Simulation summary

Within DFT (r2SCAN), the BaIr4Ge6 (001) surface in I-42m (9.0 Å film) is found to have a work function of 4.09 eV.